DFT results

Formula; Space group; Case; Method; Work function [eV]
orthorhombic ScMoGe(101) slab; Pnma; -; r2SCAN; 3.63
tetragonal Ni4Al5S(001) slab; I4/mmm; nonmagnetic calculation; r2SCAN; 4.77
Zr6C5As2; R-3m; (0001) surface; r2SCAN; 5.19
Y2Hf2N3; C2/m; (31-1) surface; r2SCAN; 3.03
tetragonal VRe2(102) slab; I4/mmm; -; r2SCAN; 4.34
monoclinic Y4C7(10-2) slab; P21/c; -; r2SCAN; 3.38
hexagonal Hf3Ta2Si3N(21-32) slab; P63/mcm; -; r2SCAN; 3.85
orthorhombic LiAlB8(120) slab; Pmn21; -; r2SCAN; 4.49